According to HSE06, rhombohedral ZnGa4As4S (R3m) has a calculated bandgap of 1.47 eV.

According to HSE06, orthorhombic HfNbN2 (Pmma) has a calculated bandgap of 0.00 eV.